Calculations on PtHgO₂ [P2₁/c, No. 14] with GGA-PBEsol yield a formation energy of -0.42 eV per atom.

Calculations on SbB₅P₆ [Amm2, No. 38] with r²SCAN+rVV10 (remark: doubtful: it includes the strain energy of another functional's geometry) yield a formation energy of 0.39 eV per atom.